Computed values

Ni4Au (space group R-3m), at a pressure of 4 GPa | r2SCAN meta-GGA (remark: without LO-TO splitting) | ω_max(Γ) 294 cm-1
Hf4PtPd (space group P4/mmm) | r2SCAN meta-GGA | average volume per atom 19 Å3/atom